| crystal | functional | remark | n-type Schottky barrier [eV] | p-type Schottky barrier [eV] |
|---|---|---|---|---|
| tetragonal HfO2(001) with a cubic ZrRh3(100) overlayer | r2SCAN+rVV10 with HSE06 band edges | this method failed a lab check: a barrier's change between two metals on one substrate | 1.26 | 5.05 |